Calculated properties

1. tetragonal Sn₂HgMgAs₄ in I4̄, C_As center, optimal growth conditions for forming the defect: r²SCAN+rVV10 with HSE06 band edges formation energy (E_F = E_g/2) 3.12 eV
2. tetragonal ZnMg₂N₂ in I4/mmm, Hᵢ center: r²SCAN with HSE06 band edges transition level ε(-/+) measured from the VBM 1.01 eV, transition level ε(-/+) measured down from the CBM 0.32 eV
3. orthorhombic Mg₂BO₃F in Pnma, O_F center: r²SCAN with HSE06 band edges (remark: further charges may be stable) 300 K emission peak width (FWHM) for capture of a CBM electron by the 0 charge state 0.85 eV
4. HfZrO4 in Pc, Al on Hf's site next to Sc on Hf's site, an ordered alloy: HSE06 (remark: the host may rearrange around Al_Hf–Sc_Hf(0)) total magnetisation (charge state 0) 0 μB
5. ferroelectric orthorhombic HfO₂, Sr_Hf-Zr_Hf: HSE06 (remark: the host may rearrange around Sr_Hf–Zr_Hf(+1)) total magnetisation (charge state +1) 1 μB
6. 3C-SiC, migration of the Cl interstitial, charge state -1: RPA+ on r²SCAN's orbitals (remark: At the lowest form or the saddle a carrier is only weakly bound, and spreads over much of the supercell; r2SCAN's gap at that k-point is only 0.35 eV in one structure, and the RPA is unsure at small gaps; this method missed its lab check) E_mig for diffusion in three dimensions 1.49 eV
7. orthorhombic Sr₂P in Cmce: r²SCAN+rVV10 monolayer thickness excluding van der Waals radii 3.15 Å, interlayer spacing in the crystal 7.47 Å, d_min (interlayer, atom to atom) 4.88 Å
8. β-Si₃N₄ in P6₃/m, Mg_Si-Oᵢ: r²SCAN (remark: Mg_Si–O_i(+1) can rearrange into a lower defect; Mg_Si–O_i(0) can rearrange into a lower defect; Mg_Si–O_i can rearrange into a lower defect) transition level ε(0/+) measured from the VBM -0.18 eV